Computed values

PBEsol run on PdNiSi2 [P21/m, No. 11], (001) in-plane biaxial strain of -0.75% finished: DOS near E_F (about ±0.4 eV) = 0.282 states/eV per atom, E_strained − E_unstrained = 1.634 meV atom⁻¹, direction-averaged in-plane stress σ_ip (positive for tension) = -2.536 GPa
LDA run on Al3B3N5Sb [P3m1, No. 156] finished: DOS near E_F (about ±0.4 eV) = 0.124 states/eV per atom
optB88-vdW run on W2Mo2Se3Te5 [Pm, No. 6], (001) in-plane biaxial strain of -1.5% finished: DOS near E_F (about ±0.4 eV) = 0.288 states/eV per atom
PBEsol run on LiGaTaP3 [Ama2, No. 40] finished: DOS near E_F (about ±0.4 eV) = 0.310 states/eV per atom
PBEsol run on TiMoN [I-4m2, No. 119] finished: DOS near E_F (about ±0.4 eV) = 0.600 states/eV per atom, energy difference ΔE with respect to the Imma ordered configuration = 11.29 meV atom⁻¹
PBEsol run on Au2In6Sn [P-3m1, No. 164], P3m1 ordered phase, 17% dissimilar pairs (remark: doubtful) finished: DOS near E_F (about ±0.4 eV) = 0.330 states/eV per atom
LDA run on Ga2NAs [Cm, No. 8] finished: DOS near E_F (about ±0.4 eV) = 0.073 states/eV per atom
LDA run on cerium metal [Fm-3m, No. 225], C2/m starting geometry finished: DOS near E_F (about ±0.4 eV) = 2.619 states/eV per atom, E − E_fcc = 4.23 meV atom⁻¹
PBEsol run on HfNb2TiO8 [Cmm2], -3% uniaxial strain along [001] (remark: doubtful) finished: DOS near E_F (about ±0.4 eV) = 0.490 states/eV per atom
PBE run on Al7CCl12 [R-3, No. 148] (remark: doubtful) finished: DOS near E_F (about ±0.4 eV) = 0.182 states/eV per atom
vdW-DF-cx run on Sn5SbAs6 [Cm, No. 8], (100) in-plane biaxial strain of +1% finished: DOS near E_F (about ±0.4 eV) = 0.398 states/eV per atom
PBE run on CoAgCuAl [I-4m2, No. 119] finished: DOS near E_F (about ±0.4 eV) = 0.862 states/eV per atom, maximum spin magnetic moment on a single atom = 1.043 μB
PBE+D3(BJ) run on Pt2Se3Te [P-3m1, No. 164] finished: DOS near E_F (about ±0.4 eV) = 0.323 states/eV per atom
PBE run on W2MoS6O3 [Cmmm, No. 65] finished: DOS near E_F (about ±0.4 eV) = 0.317 states/eV per atom
AM05 run on CoPtSi2 [Pm, No. 6], under an applied pressure of 12 GPa finished: DOS near E_F (about ±0.4 eV) = 0.242 states/eV per atom
PBE run on In3Al3As3Bi2Sb [Cm, No. 8], same cell size and shape as Ga3Al3As3Bi2Sb finished: DOS near E_F (about ±0.4 eV) = 0.126 states/eV per atom